1. wurtzite AlN with Ca on 8.33% of the cation sites and Si on 8.33% of the cation sites, (0001) film at -1% biaxial strain, one quasi-random Al40Ca4Si4N48 cell, lowest unconstrained path found for polarization reversal in 48 formula units: DFT-PBEsol (remark: not checked against measurements) energy barrier for polarization reversal 79.5 meV per formula unit